r²SCAN predicts that NiCo3Cr8S16 (R3m, no. 160) has an average volume per atom of 17.3 Å3/atom.
r²SCAN predicts that CuAl (Cmcm, no. 63) has a copper electric field gradient (Vzz) of 3.09 ×10²¹ V/m², an asymmetry parameter of the electric field gradient at Cu of 0.39, a magnitude of the Cu quadrupole coupling constant of 16.4 MHz, a Cu NQR frequency ν_NQR (highest line) of 8.43 MHz, an aluminum electric field gradient (Vzz) of -0.57 ×10²¹ V/m² and an asymmetry parameter of the electric field gradient at Al of 0.79.
r²SCAN predicts that Na3VOS3 (Cmc21, no. 36) has a mh* along a of 3.2 m_e, a m*h,b of 5.1 m_e and an effective mass of holes in the c direction of 6.6 m_e.
r²SCAN predicts that NbPdCu (P-6m2, no. 187) has a G-modulus of 60.6 GPa, an elastic modulus of 165 GPa, a Poisson's ratio σ of 0.36, a ρ_calc of 9.90 g/cc, a bulk modulus under hydrostatic loading of 195 GPa and an elastic anisotropy (universal index) of 1.1.
r²SCAN predicts that Y6Fe2Zn (Immm, no. 71) has an average volume per atom of 25.5 Å3/atom.
r2SCAN with spin–orbit coupling gives BaCaAsCl (R3m, no. 160) a r2SCAN Eg w/ SOC of 1.40 eV.
r²SCAN predicts that SrNiGe (P213, no. 198) (remark: metallic, and in good metals electrons carry most of the heat) has a B/G ratio of 2.48, a P-wave velocity VP of 4.39 km s⁻¹, a S-wave velocity VS of 2.25 km s⁻¹, a mean acoustic wave velocity of 2.52 km s⁻¹, a θ_Debye of 269 K and a minimum lattice thermal conductivity of 0.64 W/(m K).
r2SCAN+rVV10 gives Co3RhTe8 (C2/m, no. 12) a reflectivity at 450 nm of 52 %, a reflectivity at 550 nm of 55 %, a reflectivity at 633 nm of 52 % and a reflectivity at 650 nm of 51 %.